Calculated properties

When an ultrathin sheet of SnNiO$_{2}$Cl$_{2}$ (+1.5% uniaxial strain along the shortest lattice vector, other dimensions fixed) is calculated with DFT-LDA (remark: doubtful), the work function φ is 4.78 eV.
We ran r2SCAN meta-GGA on Zn$_{4}$PbS$_{5}$ (I$\bar{4}$m2) and found that its directionally averaged hole effective mass (harmonic mean) is 0.451 mₑ.